| compound | space group | functional | remark | energy above competing phases [meV/atom] |
|---|---|---|---|---|
| Sn3Zn2CdN6 | No. 122 | r2SCAN+rVV10 | with spin-orbit coupling | 52 |
| K6Rb6Cs2Si4Te3F24 | No. 166 | DFT (r2SCAN) | - | 14 |